Calculated properties

When orthorhombic Cs3Rb3O2Br2 [Fmmm, #69] ((001) biaxial strain, ε = +3%) is calculated with PBE, the lattice parameter a is 11.50 Å, the lattice parameter b is 11.83 Å, the unit cell dimension c is 11.65 Å, the crystallographic density Dx is 3.550 g/cm3, the mean nearest-neighbor separation is 3.143 Å and the shortest center-to-vertex distance in the Br coordination polyhedron is 4.092 Å.

We ran PBEsol on tetragonal CuIn3As2Se2 [P-4m2, #115] (+3% [110] uniaxial strain) and found that its lattice parameter a is 4.264 Å, its unit cell dimension c is 11.57 Å, its crystallographic density Dx is 5.653 g/cm3, its mean nearest-neighbor separation is 2.549 Å, its shortest center-to-vertex distance in the Se coordination polyhedron is 2.425 Å and its distance from Se to its farthest first-shell neighbor is 2.645 Å.